First-principles data

At the HSE06 hybrid DFT level, Al2MgGeN4 [Amm2] shows a calculated band gap of 2.28 eV.